Calculated properties

Task: estimate the PBEsol on rescaled r²SCAN geometries result for cleavage through a sheet of interstitial He in the (111) plane of Ir (space group #225) (3.91 He per nm² or 1 per 4 primitive cells of the plane, neutral cell, cut between atomic planes 2.22 Å apart) (remark: not checked against measurements).
Answer: relaxed ΔW_sep per He atom (bulk-to-surface E_seg, negative if embrittling) -6.42 eV, relative change in relaxed W_sep vs. the pure crystal -76.0 % and relaxed work of separation W_sep (both surfaces combined) 1.277 J/m2